At the PBEsol ΔSCF on r2SCAN+rVV10 geometries level, a surface S atom (bonded to H and Ge; 0.1 Å below the surface's top heavy atom; one of 4 alike) of Ge(100)-(2×1) with one SH and one H coadsorbed on each dimer in a non-alternating arrangement along the row (remark: its lab check passed, but had no case like this) shows a S 2p3/2 CEBE (vs. vacuum, calibrated to one measured line) of 167.11 eV.

At the HSE06 level, Al_In + H near the interface of amorphous Al2O3 on amorphous In3GaZn2O8 (a-Al2O3 side of interface 1, d = 0.1 Å) (remark: one site in one model; includes a wider rearrangement of the stack; not checked against measurements) shows a DFT reaction energy of passivation against H2 molecules, E_F at mid-gap in amorphous In3GaZn2O8 (negative values exothermic) of -2.13 eV.

At the LAK + Landauer transport level, the Ti-terminated rock-salt TiN(111) / C11b MoSi2(110) junction (listed from the bottom up, matched at 7:3 surface cells, strained by up to 0.6%, each crystal's close-packed rows turned from the last one's by 19°) (remark: the same calculation in r2SCAN missed its lab check on sharp joins of pure metals; an idealized interface; sensitive to the cell, as the crystal has few channels) shows a resistance–area product (RA) of 10.4 fΩ m², an average reflection probability for electrons incident from the lower TiN of 95.1 %, a mean R for electrons entering the interface from the upper MoSi2 of 38.3 % and a conductance per area from the Landauer formula of 0.06423 ×10¹⁵ S/m².

At the optB88-vdW//r2SCAN+rVV10 level, the reaction NH2* + aniline → NHPh* + NH3 on aminated (001) surface of monoclinic HfO2 with bridging NH2 and OH densities of 3.8 and 3.8 nm⁻², respectively (surface cell area 1.06 nm²) (remark: r2SCAN+rVV10 missed its lab check on barriers; the slab has a lower form) shows a transition-state energy relative to the adsorbed state of 0.89 eV and a transition-state energy relative to the separated reactants of -0.10 eV.

At the HSE06 on r2SCAN geometries level, an O atom (bonded to 2 In, 1 Ga and 1 Zn; 2.84 Å from the defect) at an O vacancy (charge 0; the missing O was bonded to 3 In and 1 Zn; nearest metals Zn at 1.7 Å, In at 1.8 Å, In at 2.6 Å, In at 3.1 Å and In at 3.3 Å) in InGaZnO4 (amorphous, quench rate = 3 K/ps) (remark: such values missed their lab check; a learned potential made the glass) shows a ¹⁷O quadrupolar coupling constant C_Q of -3.24 MHz.

According to PBE0-D3(BJ)//ωB97X-D3(BJ), the electron-attachment-induced fragmentation of vapor-phase Ta(SiH3)F4 into Ta(SiH3)F3⁻ and neutral F (remark: not checked against measurements) has a 0 K thermochemical limit for the reaction of 4.54 eV.

According to PBEsol on HSE06 geometries, the model's 3 O atoms bonded to one C and one Si in the amorphous SiO2 in a stack of nitrided SiO2 on the (0001) and (000-1) faces of 4H-SiC (remark: atoms' shifts narrowly missed their lab check; one small model of the interface) has an average initial-state O 1s core-level shift relative to the mean binding energy inside the amorphous SiO2 of 0.60 eV, a lowest initial-state O 1s BE shift with respect to the average line position inside the a-SiO2 of 0.49 eV and a max initial-state ΔE_B(O 1s) relative to the average E_B inside the amorphous SiO2 of 0.74 eV.

According to optB88-vdW//r2SCAN+rVV10, the reaction Hf(NMe2)4 → C8H23HfN4* + H* (by C-H scission; Hf(NMe2)4 = tetrakis(dimethylamido)hafnium) at a full inhibitor layer of acetic acid (bound by AcOH → C2H3O2* + ½ H2; 6.7 per nm²) on bare Cu(111) (1.48 nm² cell) (remark: not checked against measurements; the inhibitors move aside, over an unknown barrier) has a transition-state energy relative to the separated reactants of 0.52 eV, a transition-state energy relative to the adsorbed state of 1.27 eV and a ΔE_rxn (separated reactants → adsorbed products) of -0.50 eV.

At the transition-state theory on PBE0-D3(BJ) level, the gas-phase reaction SiH3(OtBu) → SiH3(OH) + Me2C=CH2 (remark: not checked against measurements) shows a log10 k_uni (s⁻¹) in the high-pressure limit at 200 °C of -11.1, a log10 k_uni (s⁻¹) in the high-pressure limit at 300 °C of -6.8 and a log10 k_uni (s⁻¹) in the high-pressure limit at 400 °C of -3.7.

According to PBE0-D3(BJ)/SMD//B3LYP-D4, the cleavage of the Si–N bond of the silicon nitride cluster model SiF3-NHSi(OH)3 by HF in aqueous solution (1 M etchant, 3 more waters treated explicitly, associative channel) (remark: this method missed its lab check) has a Gibbs free energy of the reactant complex relative to the separated reactants at 25 °C of 18.9 kJ mol⁻¹, a relative Gibbs energy of TS1 (Si-F bond forming and H transfer, 25 °C, separated reactants taken as zero) of 27.6 kJ mol⁻¹, a Gibbs free energy at 25 °C of adduct intermediate Int1 referenced to the infinitely separated reactants of -6.2 kJ mol⁻¹, a TS2 free energy referenced to the free reactants (H-transfer step, T = 25 °C) of 2.0 kJ mol⁻¹, a Gibbs free energy of the second intermediate (adduct) relative to the separated reactants at 25 °C of -24.2 kJ mol⁻¹ and a relative Gibbs energy of the third transition state (Si-O bond formation, 25 °C, separated reactants = 0) of -12.2 kJ mol⁻¹.

According to B2GP-PLYP-D3(BJ)//ωB97X-D3(BJ), the gas-phase dissociation IrMeCl → IrCl + CH3 (remark: not checked against measurements; a ground state's spin is unsure) has a bond strength (BDE, 0 K) of 2.68 eV.

At the r2SCAN + Landauer transport level, Si at the Σ7 (321)[-111] symmetric tilt grain boundary in bcc Mo (substituting for Mo, 2.69 solute atoms per nm²) (remark: this method missed its lab check on pure metals' clean boundaries; the solute changed the boundary's structure; may not be converged) shows a solute-induced increase in specific grain boundary resistance of 0.33 fΩ m², a resistance–area product (RA) of 1.10 fΩ m², a mean electron reflectance of 56.6 % and a conductance per area from the Landauer formula of 0.5163 ×10¹⁵ S/m².